First-principles data

O-vacancy defect near the interface of an amorphous Al2O3 film on amorphous SiO2, a-Al2O3 side, 4.4 Å from interface 1, site with 3 Al nearest neighbors | TASK (remark: one site in one model; a metastable level in HSE06; the glass itself may hold the carrier; the same calculation in HSE06 missed its lab check) | ε(0/-1) − E_VBM, a-Al2O3 5.16 eV